Q: What does HSE give for YCrOSe2 (C2/m, monoclinic)?
A: The calculated energy band gap is 0.37 eV.

Task: estimate the GW (G₀W₀@r2SCAN) result for calcium ferrite-type SrSc2O4.
Answer: calculated energy band gap 5.93 eV

Task: estimate the HSE result for K4O(NO2)2 (Ccce, orthorhombic).
Answer: calculated energy band gap 1.48 eV

Task: estimate the HSE result for Cu3ScSe3 (R-3, rhombohedral).
Answer: calculated energy band gap 1.68 eV